Computed values

| Crystal | Space group | Case | Method | Nearest-neighbour distance d_NN of As (neighbour: Dy), charge -1 [Å] | Magnitude of the As displacement from its lattice site for defect charge -1 [Å] |
|---|---|---|---|---|---|
| Dy2O3 (dysprosium oxide) | Ia-3 | As_{O} defect | HSE | 2.55 | 0.72 |